Simulation summary

molybdenum tetraboride (Immm), (001)-plane biaxial strain: -1% by DFT (PBEsol) → d_max from B to its first coordination shell 1.927 angstrom, lattice strain Δd/d_0 of the (001) planes 0.198 %
GaB5N3Sb3 (C2), at 3 GPa by PBE+D3(BJ) → d_max from B to its first coordination shell 1.531 angstrom, volumetric strain -9.077 %
GaB2P3 (Cmc21), +1.2% biaxial strain in the (100) plane by DFT (PBE) → d_max from B to its first coordination shell 2.133 angstrom, lattice strain Δd/d_0 of the (100) planes -0.332 %
beta-FeB (Pnma), +0.75% uniaxial strain along [010] by DFT (PBE) → d_max from B to its first coordination shell 1.799 angstrom, average Poisson strain -0.277 %